Simulation summary

| Formula | Space group | Case | Theory | Remark | Result |
|---|---|---|---|---|---|
| triclinic Ba6FeCoC8 (barium iron cobalt carbide) | P-1, no. 2 | - | HSE06 | doubtful: it includes the strain energy of another functional's geometry | energy of formation 0.1 eV/atom |
| orthorhombic In2Ga3Sb5 (indium gallium antimonide) | F222, no. 22 | S_Sb (next to 4 Ga and 2 Sb), 1 out of 15 | AM05 | doubtful: it includes the strain energy of another functional's geometry | substitution energy -0.4 eV |